Au2Al2SeS3 in C2 was studied in HSE06, where its electron effective mass equals 0.32 electron masses.
Within vdW-DF-cx, trigonal yttrium titanium tantalate in P$\bar{3}$1c is found to have an electron effective mass of 1.74 electron masses.
Within LDA, monoclinic HfO2 in P21/c is found to have an electron effective mass of 1.24 electron masses.
monoclinic ZrVSi$_{2}$O$_{7}$ in C2 (magnetic ordering: ferromagnetic) was studied in mBEEF, where its electron effective mass equals 2.44 electron masses.
Within PBEsol+U, hexagonal BaPdO$_{3}$ in P6$_{3}$/mmc is found to have an electron effective mass of 0.98 electron masses.
Within rVV10, SbCl5 in P21/c (at 1 GPa) is found to have an electron effective mass of 0.65 electron masses.
Within r2SCAN, Rb2GeH5F in I4mm is found to have an electron effective mass of 0.53 electron masses.
monoclinic C$_{12}$H$_{12}$S$_{4}$ in P2$_{1}$/c (under an applied pressure of 3 GPa) was studied in optB88-vdW, where its electron effective mass equals 6.65 electron masses.